Simulation summary

When CH2C(O)O adsorbed on Ir(100) is calculated with r2SCAN+rVV10//rev-vdW-DF2 (remark: the same calculation in rev-vdW-DF2 missed its lab check), the E_f [CH₄(g)/H₂O(g)/H₂(g) reference] is 1.81 eV.
When a near-interfacial O vacancy in the Al₂O₃/GaAs(001) heterostructure (Ga-terminated substrate) (5.9 Å into the amorphous Al2O3 from interface 2, the lower cation-terminated (001) face of GaAs against Al2O3, at a site bonded to 3 Al, Fermi level at the VBM of GaAs, against O2 molecules) is calculated with r2SCAN meta-GGA (remark: one site in one model; includes a wider rearrangement of the stack; a lower structure may be missing; not checked against measurements), the formation energy of the defect with charge q = +2 is 3.81 eV.
We ran optB88-vdW//rev-vdW-DF2 on MoP(PF₃)₃ bound to the (001) face of β-Mo₂N terminated by both molybdenum and nitrogen (remark: the same calculation in rev-vdW-DF2 missed its lab check; some starts fell apart, so it may be short-lived) and found that its formation energy (reference phases: Mo(s), HF(g), PH₃(g), H₂(g)) is -10.24 eV.
When interstitial zinc near the interface between amorphous HfO₂ and the underlying amorphous InGaZn₄O₇ (7.1 Å into the amorphous InGaZn4O7 from interface 2, bonded to 4 O + 1 Zn at charge +2, Fermi level at the VBM of amorphous InGaZn4O7, against hcp Zn) is calculated with HSE06 hybrid DFT (remark: one site in one model; a hybrid's energy for a metal is a doubtful reference; not checked against measurements), the formation energy of the defect with charge q = +2 is -4.87 eV.
We ran RPBE//rev-vdW-DF2 on Rh(C2H4)Cp adsorbed on Rh(100) (remark: the same calculation in rev-vdW-DF2 missed its lab check; a bond is so stretched that an adsorbate may be little more than its pieces; a pose with a barely broken bond is lower; some starts fell apart, so it may be short-lived) and found that its ΔEf (vs. Rh(s), CH₄(g), H₂(g)) is 7.93 eV.
We ran optB88-vdW//rev-vdW-DF2 on CH₃C(C)CH₂(ads) on RuAl(110) with Al/Ru termination (remark: the same calculation in rev-vdW-DF2 missed its lab check) and found that its energy of formation from CH₄(g) and H₂(g) is 3.13 eV.
We ran HISS on Al on Ga's site near the interface of pseudomorphic Al0.25Ga0.75N on GaN(0001) (6.2 Å into the GaN from interface 1, the Ga face, (0001), of GaN against Al0.25Ga0.75N, at a site bonded to 4 N, Fermi level at the VBM of GaN, against fcc Al and α-Ga) (remark: one site in one model; a hybrid's energy for a metal is a doubtful reference; not checked against measurements) and found that its formation energy of the defect with charge q = 0 is -1.94 eV.
We ran HSE06 (relaxed in HSE06) on H_O (one H on an O site) in amorphous In-Sn-Zn oxide with In:Sn:Zn = 4:1:1 (mean over sites, Fermi level at the conduction band minimum, against ½O2 and ½H2) (remark: a learned potential made the glass; not checked against measurements; some of its traps are shallow in r2SCAN, and may ionise in a larger cell; at some sites another trap is over 1 eV lower) and found that its formation energy at charge -1 is 4.66 eV.
When Ta(CH₃O)₃/Al-terminated Al₃Ta(110) with an O precoverage of 10.8 nm⁻² (1.4 nm² cell) is calculated with rev-vdW-DF2 (remark: this method missed its lab check on clean surfaces; the surface itself rearranges; the layer rearranges into a lower form than its reference), the formation energy (reference phases: Ta(s), CH₄(g), H₂O(g), H₂(g)) is -1.90 eV and the E_ads − E_ads(clean surface), positive if weaker is -1.59 eV.
When SiH₂Cl/Si-terminated CoSi₂(111) with an Cl precoverage of 9.0 nm⁻² (1.12 nm² cell) is calculated with r2SCAN+rVV10//rev-vdW-DF2 (remark: the same calculation in rev-vdW-DF2 missed its lab check on clean surfaces; may include a further rebuilding of the surface), the E_f [SiH₄(g)/HCl(g)/H₂(g) reference] is -0.52 eV and the E_ads − E_ads(clean surface), positive if weaker is 1.38 eV.
When SiCl2N(C(CH3)(NCH(CH3)2))(CH(CH3)2) adsorbed on Ni/Si-terminated NiSi(010) (axes b < a < c) is calculated with rev-vdW-DF2 (remark: this method missed its lab check), the formation energy, gas references CH₄, NH₃, SiH₄, HCl and H₂ is 2.39 eV.
When missing O atom near the interface of a SiO₂ film on Si(111) (0.6 Å into the amorphous SiO2 from interface 1, at a site bonded to 2 Si, Fermi level at the VBM of Si, against O2 molecules) is calculated with r2SCAN meta-GGA (remark: one site in one model; not checked against measurements), the formation energy of the defect with charge q = +1 is 6.28 eV and the formation energy of the defect with charge q = 0 is 5.13 eV.
We ran r2SCAN meta-GGA on O-site N in amorphous In-Ga mixed oxide ([In]:[Ga] = 1:5) (at an O site originally bonded to Ga at 1.86 Å, Ga at 1.89 Å, In at 2.08 Å, Fermi level at the conduction band minimum, against ½N2 and ½O2) (remark: a learned potential made the glass; not checked against measurements, and a related check on crystals missed; a single hole may be bound too weakly; one site in one model) and found that its formation energy at charge 0 is 4.51 eV.
When atomic Ir adsorbed on Si-terminated IrSi(011) (axes b < a < c) precovered with 16.5 Si per nm² (1.57 nm² cell) is calculated with rev-vdW-DF2 (remark: this method missed its lab check on clean surfaces; the surface itself rearranges), the formation energy relative to the Ir bulk phase is -1.18 eV and the E_ads − E_ads(clean surface), positive if weaker is -2.38 eV.
We ran rev-vdW-DF2 on Al(CH₃)₂ adsorbed at 7.3 I nm⁻² precoverage on the Al-terminated γ-TiAl(110) surface (1.37 nm² cell) (remark: this method missed its lab check on clean surfaces; the surface itself rearranges; the layer rearranges into a lower form than its reference; an adsorbed state may be short-lived; the layer has a lower arrangement that the search missed; the search may have missed a lower arrangement of the layer; may include a further rebuilding of the surface) and found that its ΔEf (vs. Al(s), CH₄(g), H₂(g)) is 0.79 eV.
We ran optB88-vdW//rev-vdW-DF2 on C₂H₅* on F-precovered Mo(110), 10.7 F nm⁻² (1.12 nm² cell) (remark: the same calculation in rev-vdW-DF2 missed its lab check on clean surfaces; the layer rearranges into a higher form than its reference, and a lower one may exist; the layer has a lower arrangement that the search missed) and found that its energy of formation from CH₄(g) and H₂(g) is 0.86 eV and its E_ads − E_ads(clean surface), positive if weaker is 0.37 eV.
When Ni(cyclo[C(CHCH3)CHCHCHCH]) adsorbed on Ni-terminated δ-Ni2Si(100) (axes b < a < c) precovered with 15.3 Si per nm² (1.05 nm² cell) is calculated with rev-vdW-DF2 (remark: this method missed its lab check on clean surfaces), the ΔEf (vs. Ni(s), CH₄(g), H₂(g)) is 5.80 eV.
When interstitial oxygen near the interface between amorphous HfO₂ and the underlying amorphous InGaZnO₄ (3.2 Å into the amorphous HfO2 from interface 2, bonded to 1 Hf + 1 O at charge +2, bonded to 1 Ga + 2 In + 1 Zn at charge -2, Fermi level at the VBM of amorphous InGaZnO4, against O2 molecules) is calculated with HSE06 hybrid DFT (remark: one site in one model; the defect moves or rebonds away from this site; its depth differs with its charge; not checked against measurements), the formation energy of the defect with charge q = -1 is 3.51 eV.
We ran r2SCAN+rVV10 on an O vacancy near the interface of amorphous Al₂O₃ on single-layer WSe₂ (3.8 Å into the amorphous Al2O3 from interface 2, at a site bonded to 3 Al, Fermi level at the VBM of monolayer WSe2, against O2 molecules) (remark: one site in one model; not converged with the cell's size; a lower structure may be missing; not checked against measurements) and found that its formation energy of the defect with charge q = +2 is 3.40 eV.
We ran r2SCAN meta-GGA on O_i at the SiO₂/Al₀.₂₅Ga₀.₇₅N interface for both polarities of Al₀.₂₅Ga₀.₇₅N (0.5 Å into the amorphous SiO2 from interface 2, the N face, (000-1), of Al0.25Ga0.75N against SiO2, bonded to 2 Si at charge 0, bonded to 1 Ga + 1 Si at charge -2, Fermi level at the VBM of Al0.25Ga0.75N, against O2 molecules) (remark: one site in one model; the defect moves or rebonds away from this site; not checked against measurements) and found that its formation energy of the defect with charge q = 0 is -0.63 eV.
When O interstitial in 2:1:2 (In:Ga:Zn) amorphous In-Ga-Zn oxide (at a site where it rests at charge 0 as a peroxide ion, with O bonded to Ga at 1.88 Å, In at 2.24 Å, and O bonded to In at 2.19 Å, In at 2.24 Å, Fermi level at the conduction band minimum, against ½O2) is calculated with HSE06 (relaxed in HSE06) (remark: a learned potential made the glass; not checked against measurements, and a related check on crystals missed; one site in one model; includes a lasting rearrangement of the glass), the formation energy at charge -2 is -0.73 eV.
We ran HISS on interstitial O near the interface of Al2O3 on GaN(0001) (0.0 Å into the GaN from interface 2, the N face, (000-1), of GaN against Al2O3, bonded to 3 Ga at charge +2, bonded to 3 Al at charge -2, Fermi level at the VBM of GaN, against O2 molecules) (remark: one site in one model; its depth differs with its charge; not checked against measurements) and found that its formation energy of the defect with charge q = -2 is 4.68 eV.
When Si on Al's site near the interface of Al2O3 on Si(001) (2.5 Å into the amorphous Al2O3 from interface 2, the lower (001) face of Si against Al2O3, at a site bonded to 4 O, Fermi level at the VBM of Si, against Si and fcc Al) is calculated with HISS (remark: one site in one model; includes a wider rearrangement of the stack; a hybrid's energy for a metal is a doubtful reference; not checked against measurements), the formation energy of the defect with charge q = +1 is 0.36 eV.
When CH₃CH adsorbed on Al/Cu-terminated η2-CuAl (001) (b < c < a axis convention) is calculated with rev-vdW-DF2 (remark: this method missed its lab check), the energy of formation from CH₄(g) and H₂(g) is 1.37 eV.